First-principles data

At the DFT (r2SCAN) level, Zn_Si near the a-SiO2/a-InGaZnO4 interface (at a depth of 5.7 Å in amorphous SiO2 from interface 2, 4-fold coordinated by O) (remark: one site in one model; shallow levels aren't counted; includes a wider rearrangement of the stack) shows a thermodynamically stable charge state with E_F at the valence band maximum of amorphous InGaZnO4 of 0.00 e and a q at E_F = E_CBM of amorphous InGaZnO4 of -2 e.
According to hybrid DFT (HSE06), Si_Hf near the a-HfO2/a-InGaZnO4 interface (2.6 Å into the a-HfO2 from interface 1) (remark: one site in one model; shallow levels aren't counted; includes a wider rearrangement of the stack) has a thermodynamically stable charge state with E_F at the valence band maximum of amorphous InGaZnO4 of 2 e and a q at E_F = E_CBM of amorphous InGaZnO4 of 0.00 e.
According to TASK, O_i point defect near the interface of a-Al2O3 on a-InGaZnO4 (0.9 Å inside a-Al2O3 from interface 2, coordinated by 2 O (q = +2) or 3 Al (q = -2)) (remark: one site in one model; shallow levels aren't counted; its depth differs with its charge) has a thermodynamically stable charge state with E_F at the valence band maximum of amorphous InGaZnO4 of 1 e and a q at E_F = E_CBM of amorphous InGaZnO4 of -2 e.